Calculated properties

crystal & space group & functional & remark & mixing energy relative to Cd₂Hg₃S₂Te₃ and Zn₂Hg₃S₂Te₃ in the R3m structure [meV/atom] \\
\hline
Hg₆Cd₃ZnS₄Te₆ & Pm & r²SCAN & - & -8.973 \\
Hg₆CdZn₃S₄Te₆ & Pm & PET-OMat-S+D3(BJ) (machine-learned potential) & doubtful: the cell and its end members may not have kept one structure & 10.70 \\